Computed values

We ran r2SCAN on Rh2Be3 in #139 and found that its E_f is -0.59 eV per atom.
When Li2TaSbO6 in P2/c is calculated with r2SCAN, the E_f is -2.38 eV per atom.
Measurements on V2O5 (Pmmn) find a formation enthalpy of -1556 kJ/mol (298 K). When divanadium pentoxide (V2O5) in #43 is calculated with r2SCAN+rVV10, the E_f is -2.42 eV per atom.
We ran r2SCAN on Sr4CaMg2Pt in #69 (without spin polarization) and found that its E_f is -0.26 eV per atom.
When UCoSi2 in #63 (without spin polarization) is calculated with r2SCAN, the E_f is -0.45 eV per atom.
We ran r2SCAN on NaAgO2 in #67 and found that its E_f is -0.73 eV per atom.
When LiMnF3 in #160 is calculated with r2SCAN+U, the E_f is -2.96 eV per atom.
When Cs3VS4 in Cmc21 is calculated with PBE, the E_f is -1.21 eV per atom.
When Li3Mn5N4 in #8 is calculated with r2SCAN, the E_f is -0.48 eV per atom.
Experimentally, Ga2Te3 (F-43m) has a formation enthalpy of -193 kJ/mol, or -0.40006 eV/atom (298 K, calorimetry). When Ga2Te3 in Cc is calculated with r2SCAN+D4, the E_f is -0.39 eV per atom.
As measured, Mn2TiO4 (phase not stated) has a formation enthalpy of -1750 kJ/mol, or -2.5904 eV/atom (298 K). When manganese orthotitanate (Mn2TiO4) in #160 is calculated with r2SCAN+U, the E_f is -2.52 eV per atom.
When Ba2SrAg3P3 in P-6m2 is calculated with HSEsol, the E_f is -0.84 eV per atom.
We ran r2SCAN+D4 on Y3BiS6 in P21/m and found that its E_f is -1.87 eV per atom.
When Ni9Se6S2 in Fm-3m is calculated with PBE, the E_f is -0.31 eV per atom.
We ran r2SCAN+rVV10 on Cs4Sn3Br12 in #166 and found that its E_f is -1.39 eV per atom.
We ran PBE on Cs2Ag3Se2Cl in #166 and found that its E_f is -0.83 eV per atom.